Formula, Space group, Case, Functional, QTAIM charge of the N atom with the defect in the -1 charge state [e]
hafnium zirconate, P21, "nitrogen replacing oxygen, chemically ordered alloy, host site 2a with 2 Zr/1 Hf/1 O coordination, d_avg = 2.21 Å", r2SCAN meta-GGA, -1.67